DFT results

## Sc₂InAlN₄ in Cm, neutral Sc-on-Al antisite defect (ScAl), relative to the pure elements, supercell of 32 atoms
SevenNet-l3i5 (machine-learned potential) results
defect formation energy: -1.9 eV

## MoW₅ in Cmmm, (010)-oriented surface, film 13.5 angstroms in thickness
MACE-MPA-0 (machine-learned potential) results
surface energy: 3.2 J/m²